Calculated properties

[MGGAC] rhombohedral Ca1 Hg2 S5 Zn2 (R3m, rhombohedral): conduction-band effective mass = 0.20 m_e
[DFT (PBEsol)] HfZr2 (P6/mmm), -0.5% biaxial strain in the (0001) plane (remark: without LO-TO splitting): highest-frequency Γ mode without LO–TO splitting = 169 cm-1
[MACE-MPA-0 (machine-learned potential)] tetragonal Ag2 Sn1 Te4 Zn1 (I-42m, tetragonal): single-crystal elastic constant C44 = 15.00 GPa, ν (Hill average) = 0.365, longitudinal acoustic velocity (polycrystalline average) = 2.951 km/s, isotropic aggregate V_S = 1.361 km/s, Θ_D (elastic) = 142.0 K
[MS0] tetragonal Al5 As2 Sb3 (I-4m2, tetragonal), biaxial ε_∥ = -1%, (001) plane: total energy per atom referenced to zero strain = 1.766 meV per atom, mean in-plane stress (negative in compression) = -1.046 GPa
[r2SCAN meta-GGA] rhombohedral Ag1 F6 K1 (R-3m, rhombohedral) (remark: doubtful: two programs disagree under PBEsol): unit cell dimension a = 7.581 angstrom
[HSE06 hybrid DFT] rhombohedral Cs2 Ge2 O3 (R-3m, rhombohedral): computed minimum direct band gap = 1.809 eV, hole effective mass m_h* harmonically averaged over directions = 0.320 m_e
[HSE06 hybrid DFT] NbRhPb (F-43m): conduction-band effective mass = 0.25 m_e
[DFT-LDA] orthorhombic K2 Mg1 Na2 P4 Zn3 (Fmm2, orthorhombic): computed energy gap = 0.96 eV
[r2SCAN meta-GGA] rhombohedral Cd1 Hg4 S3 Te2 (R3m, rhombohedral): atomic volume = 29.6 Å³ per atom
[DFT (PBEsol)] In2GaAlSb4 (P-4m2) (remark: doubtful: the gap is so narrow that the bands may be crossed or inverted): computed energy gap = 0.06 eV
[HSE06 hybrid DFT] tetragonal B1 Ga1 P2 (P-4m2, tetragonal), under 8 GPa: atomic volume = 14.7 Å³ per atom
[HISS] Cu3BiSe4 (C2/m): computed energy gap = 0.00 eV
[HISS] monoclinic Mo1 Ta3 W2 (P2/m, monoclinic): computed energy gap = 0.00 eV
[HSE06 hybrid DFT] tetragonal Al1 Ba1 Mg1 (I4/mmm, tetragonal): atomic volume = 32.1 Å³ per atom
[PBEsol+DMFT] trigonal Hf1 S6 Ti1 Zr1 (P3m1, trigonal): largest long-lived d-shell local moment in the paramagnetic state = 0.000 μB, largest instantaneous d-shell moment m_inst = 1.412 μB
[DFT-LDA] trigonal Lu1 Si2 Sr1 Zn2 (P-3m1, trigonal): enthalpy of formation = -0.54 eV atom⁻¹
[r2SCAN meta-GGA] rhombohedral Hf1 O3 Sr1 (R-3c, rhombohedral): atomic volume = 13.7 Å³ per atom
[DFT (PBEsol)] rhombohedral As2 Br1 Ca4 H1 (R-3m, rhombohedral): atomic volume = 24.5 Å³ per atom
[DFT (PBEsol)] triclinic Be1 Cu2 S3 Se1 Sn1 (P1, triclinic), under 20 GPa (remark: without LO-TO splitting): highest-frequency Γ mode without LO–TO splitting = 721 cm-1
[PET-MAD-S 1.6 (machine-learned potential)] tetragonal Ag2 Ca3 Zn1 (P4/mmm, tetragonal): atomic volume = 24.8 Å³ per atom
[DFT (PBEsol)] monoclinic Ba2 Cd1 Mg1 Se6 Zn2 (C2/m, monoclinic) (remark: doubtful): hole effective mass m_h* harmonically averaged over directions = 0.460 m_e
[evGW0@r2SCAN] orthorhombic Br3 Hg2 I1 (Pmm2, orthorhombic): computed energy gap = 2.62 eV
[PET-OMat-S (machine-learned potential)] MoNi6Al (P4/mmm): Hill-averaged shear modulus G_H = 94.30 GPa, VRH Young's modulus = 244.2 GPa, single-crystal elastic constant C11 = 284.2 GPa, single-crystal elastic constant C12 = 153.2 GPa, single-crystal elastic constant C13 = 158.5 GPa, single-crystal elastic constant C33 = 279.2 GPa
[HSE06 hybrid DFT] trigonal C1 N1 Nb2 Ta2 (P3m1, trigonal), biaxial ε_∥ = +1%, (11-20) plane: atomic volume = 13.8 Å³ per atom